compound; symmetry; system; functional; remark; result
tetragonal SrPdSi3 (1 0 0); I4mm, no. 107; 8.5 Å thick film; HSE06; doubtful; density of states within about 0.2 eV of the Fermi level 0.283 states/eV per atom
TaPd3; -; slab cut parallel to the (10-10) plane, ~14 Å thick ({10-10} of the parent hexagonal lattice), outermost Pd replaced by Au; HSE06; -; density of states within about 0.2 eV of the Fermi level 0.443 states/eV per atom
CaRu2Ga3; Cmcm; (110) surface, 6.0 Å film; r2SCAN+SOC; -; density of states within about 0.2 eV of the Fermi level 0.625 states/eV per atom
orthorhombic HfAuIn (0 0 1); Cmcm, no. 63; 6.8 Å thick film; HSE06; -; density of states within about 0.2 eV of the Fermi level 0.492 states/eV per atom
UAl3; Pm-3m; (111) surface, 12.2 Å film; PBEsol+SOC; "not the ground state; doubtful"; "density of states within about 0.2 eV of the Fermi level 1.823 states/eV per atom; largest spin moment on one atom 1.804 μB; largest orbital moment on one atom, in size 2.371 μB"
BaCuSn3; I4mm; (100) surface, 9.8 Å film; r2SCAN; doubtful; density of states within about 0.2 eV of the Fermi level 0.291 states/eV per atom
Mn8Co; I4/mmm; -; HSE06; "not the ground state; doubtful"; density of states within about 0.2 eV of the Fermi level 0.748 states/eV per atom
orthorhombic Cu5In (1 0 0); Cmmm, no. 65; 7.6 Å thick film; EV93; doubtful; density of states within about 0.2 eV of the Fermi level 0.343 states/eV per atom
monoclinic Hf3PTe3 (0 1 0); P2_1/m, no. 11; 7.6 Å thick film; PBEsol; doubtful; density of states within about 0.2 eV of the Fermi level 0.466 states/eV per atom
orthorhombic LaPdZn2Si (0 1 0); Imm2, no. 44; 8.6 Å thick film; rev-vdW-DF2; doubtful; density of states within about 0.2 eV of the Fermi level 0.547 states/eV per atom
tetragonal V4CrMn; P4/mmm, no. 123; -; HSE06; -; density of states within about 0.2 eV of the Fermi level 0.579 states/eV per atom
rhombohedral Pt2Sn3 (10-11); R-3c, no. 167; 11.1 Å thick film; SG4; doubtful; density of states within about 0.2 eV of the Fermi level 0.536 states/eV per atom
DyRuAsO; P4/nmm; (100) surface, 4.0 Å film; PBEsol+SOC; -; "density of states within about 0.2 eV of the Fermi level 1.907 states/eV per atom; largest spin moment on one atom 4.631 μB; largest orbital moment on one atom, in size 2.453 μB"
tetragonal Fe4Rh5Cu (1 0 1); P4/mmm, no. 123; 5.8 Å thick film; r2SCAN+rVV10; -; "density of states within about 0.2 eV of the Fermi level 0.511 states/eV per atom; spin polarisation near the Fermi level -45.19 %; largest spin moment on one atom 3.521 μB"
tetragonal Fe2AlSi (1 1 0); P4/mmm, no. 123; 3.9 Å thick film; r2SCAN; -; "density of states within about 0.2 eV of the Fermi level 0.636 states/eV per atom; largest spin moment on one atom 2.551 μB"
tetragonal ZrAu2Al2 (1 0 0); P4/nmm, no. 129; 6.1 Å thick film; HSE06; -; density of states within about 0.2 eV of the Fermi level 0.487 states/eV per atom
W7Mo5; C2/m; (100) surface, 13.3 Å film; HSE12s; -; density of states within about 0.2 eV of the Fermi level 0.500 states/eV per atom
La5RuTe4; -; (001) film, about 10 Å thick (on the ordered crystal's own axes), with Ir for the outermost Ru; HSE06; -; density of states within about 0.2 eV of the Fermi level 0.553 states/eV per atom
Sc2Ni2Zn; -; slab cut parallel to the (010) plane, thickness ≈ 8 Å, indices referred to the ordered cell, Co substituted for the outermost Ni; optPBE-vdW; -; density of states within about 0.2 eV of the Fermi level 0.796 states/eV per atom
rhombohedral La3Y2; R-3m, no. 166; -; r2SCAN; -; density of states within about 0.2 eV of the Fermi level 1.389 states/eV per atom
tetragonal MoPt3Cu2; P4/mmm, no. 123; -; r2SCAN-L; -; density of states within about 0.2 eV of the Fermi level 0.616 states/eV per atom
trigonal CoAg3Cu2 (11-20); P3m1, no. 156; 8.2 Å thick film; r2SCAN; -; "density of states within about 0.2 eV of the Fermi level 0.395 states/eV per atom; spin polarisation near the Fermi level -13.84 %; largest spin moment on one atom 2.046 μB"
rhombohedral RuPt2Al4 (0001); R-3m, no. 166; 13.7 Å thick film; r2SCAN; -; density of states within about 0.2 eV of the Fermi level 0.363 states/eV per atom
orthorhombic MnFe2Ga (0 1 0); Immm, no. 71; 4.0 Å thick film; HSE06; -; "density of states within about 0.2 eV of the Fermi level 0.387 states/eV per atom; spin polarisation near the Fermi level -4.02 %; largest spin moment on one atom 4.062 μB"